Computed values

CoSn2 (space group I4/mcm), (101) surface plane, 8.2 Å thick layer by DFT (PBEsol) => work function Φ 4.36 eV
Rb2NiSb2, (100) film, about 7 Å thick (on the ordered crystal's own axes), with Bi for the outermost Sb by HSE12 => calculated direct band gap 1.557 eV
CsCuS (space group Cmcm), P atom occupying a S lattice site, site fraction 1/12 by hybrid DFT (HSE06) => energy of substitution 2.35 eV
ZnInGeN3 (space group P21), Ga substituting for Ge, 1 in 6 by hybrid DFT (HSE06) (remark: doubtful: a missing or small moment may come from starting with too little spin, or none) => calculated largest gap near E_F 1.954 eV, calculated E_gap (HOMO-LUMO) 0.000 eV